Calculations on a tetragonal LaSc₅Al₄(110) slab [P4/mmm] (9.5 Å thick film) with r2SCAN+SOC yield a vacuum work function of 3.4 eV.
With HSE12, we obtain for Cd4ZnSe2Te3 [R3m] a calculated minimum vertical band gap of 1.437 eV.
Calculations on Al [I4/mmm] with DFT-PBEsol (remark: doubtful) yield a DOS within ~0.4 eV of E_F of 0.384 states/eV per atom.
With DFT-PBEsol, we obtain for a neutral Mg vacancy (site 3 of 3) in SrMg5Y4 [P4/mmm] (40-atom cell, from the pure elements) an energy of formation of 1.7 eV.
Calculations on trigonal Sn₃Ge₂Se₁₀ [P3̄m1] with r2SCAN+rVV10 yield a DOS within ~0.4 eV of E_F of 0.252 states/eV per atom.
With LAK, we obtain for MgHgGa2Al2S6Se2 [P1] (remark: doubtful) a reciprocal of the direction-averaged inverse hole effective mass of 0.655 m0.
With DFT-r2SCAN, we obtain for an orthorhombic Ti₅C₄O(001) slab [Immm] (15.2 Å thick film) a vacuum work function of 3.5 eV.
With DD-r2SCANH, we obtain for tetragonal GeS₂ (germanium disulphide) [P4₂/nmc] a calculated width of the largest electronic gap close to E_F of 2.679 eV and a calculated energy separation between the highest filled and lowest empty states of 2.679 eV. Experimentally, GeS2 (amorphous) has an optical gap of 3.07 eV.
With DFT-r2SCAN, we obtain for triclinic Ba₂Pt₂Ga₃Sn [P1] a DOS within ~0.4 eV of E_F of 0.477 states/eV per atom.
With DFT-PBEsol, we obtain for Pb substituting for Al (site 1 of 2) in Ga3AlP4 [P3m1] (1 in 6) a calculated width of the largest electronic gap close to E_F of 0.521 eV and a calculated energy separation between the highest filled and lowest empty states of 0.000 eV.
With HSE12, we obtain for an orthorhombic Pd₃Au₃Cu₂(100) slab [Immm] (7.8 Å thick film) a DOS within ~0.2 eV of E_F of 0.232 states/eV per atom.
Calculations on tetragonal Zr₃TiRh₄ [P4/mmm] with DFT-PBEsol yield a C33 of 222.2 GPa, a C44 of 40.65 GPa, a ν_H of 0.432, a longitudinal acoustic velocity (polycrystalline average) of 4.863 km s⁻¹, a polycrystalline shear wave velocity of 1.684 km s⁻¹ and a Debye temperature from elastic constants of 224.0 K.
With DFT (LDA), we obtain for a tetragonal AgHg₂AlSe₄(100) slab [I4̄2m] (15.0 Å thick film) (remark: doubtful: it includes the strain energy of another functional's geometry) a surface energy σ of 0.5 J/m^2.
With PET-OMat-S (machine-learned potential), we obtain for Cd substituting for Ga in VFe6Ga [P4/mmm] (1 in 4) a substitutional energy of 1.9 eV.
Calculations on a neutral C vacancy in Mg2Sc6CO [Fm-3m] (40-atom cell, from the pure elements) with DFT-PBEsol yield an energy of formation of 2.2 eV.
With r2SCAN+D3(BJ), we obtain for an orthorhombic Ti₂Sn(001) slab [Cmcm] (6.6 Å thick film) a surface energy σ of 2.1 J/m^2.